Calculated properties

Crystal & Space group & Case & Theory & Remark & Result \\
\hline
calcium- and zirconium-codoped wurtzite AlN, with 16.7% and 16.7% of cation sites occupied, respectively & - & (0001) epitaxial film, 0% biaxial strain, alloy modeled by one Al$_{32}$Ca$_{8}$Zr$_{8}$N$_{48}$ SQS & r²SCAN+rVV10 & this method missed its lab check & optical dielectric constant normal to the c-axis 5.11; high-frequency dielectric constant parallel to the c axis 5.26 \\
dissociative electron attachment to gas-phase MoO$_{2}$Cl(OH) yielding MoO$_{2}$(OH)⁻ + Cl & - & - & r²SCAN-D4//ωB97X-D3(BJ) & not checked against measurements & 0 K thermochemical threshold energy 2.78 eV \\
hydroxylated monoclinic HfO2(-111), with 2.3 terminal OH and 2.3 bridging OH per nm² & - & surface Hf atom (bonded to 6 O, and to F of the adsorbate; 1.6 Å below the adsorbate-free surface's top heavy atom; one of 2 alike) beside intact adsorbed WF6, coverage 0.76 per nm² & PBEsol ΔSCF on r²SCAN+rVV10 geometries & its lab check passed, but had no case like this; less sure for a transition metal in a compound & Hf 4f7/2 BE shift from the substrate signal 0.28 eV \\
the reaction Pt(MeCp)(CH3)3(g) + SiH3N(CH3)2(g) → PtSi(s) + cyclo[C(CH2)CHCHCHCH](g) + CH3NCH2(g) + 3/2 C2H4(g) + 4 H2(g) & - & - & ωB97M-V with measured sublimation enthalpies and rev-vdW-DF2's formation energy of the solid & this method missed its lab check & 298 K reaction enthalpy 0.82 eV \\
monoclinic ZrO$_{2}$ & P2$_{1}$/c & As incorporated on the O sublattice (AsO), charge 0, spin 1/2, on the O site with 3 Zr at a mean 2.09 Å, about C1 symmetry, nucleus: As with 4 Zr at 2.49 to 2.83 Å and 3 O at 2.60 to 2.81 Å, part of the defect and with the most spin & DD-PBE0 on HSE06 geometries & this charge is never the stable one; the isotropic part lacks core polarization & ⁷⁵As isotropic hyperfine coupling constant a$_{iso}$ 5.88 MHz; b(⁷⁵As) (anisotropic hf term, A∥ = a + 2b) 220 MHz \\
cleavage of the Si–N bond of the silicon nitride cluster model Si(NH$_{2}$)$_{2}$F-NHSiH$_{3}$ by HF in aqueous solution & - & 1 further explicit water, etchant at 1 mol/L, associative path & r²SCAN-D4/SMD//B3LYP-D4 & this method missed its lab check; probably overstates the barrier, as another protonated group would leave first; ωB97M-V's Si-N barriers are far below those from measured etch rates & effective activation Gibbs energy at 25 °C (maximum rise above the lowest preceding minimum, reactants included) 70.3 kJ/mol; per-bond log10 TST rate (rate in s⁻¹) for 1 M etchant at T = 25 °C 0.5 \\
reaction Al(Me-amd)(CH3)2* → Al(CH3)2* + Me-amd* on Rh(111) & - & Me-amd: N,N'-dimethylacetamidinate & RPBE//rev-vdW-DF2 & this method puts whole depositions too far uphill & ΔE$_{r}$ (each adsorbed species calculated separately) -0.24 eV \\
Al in place of Si in the a-SiO$_{2}$ stack between TiN(001) electrodes, with an added 1.7 O/nm² & - & amorphous SiO$_{2}$ region, 10.4 Å away from the last atomic plane of the electrode at interface 2, bonded to 4×O, 8.6×10¹³ cm⁻² & r²SCAN & one site in one model; a lone defect's would differ; not checked against measurements & formation energy at the electrode's Fermi level (against fcc Al and Si) 0.19 eV \\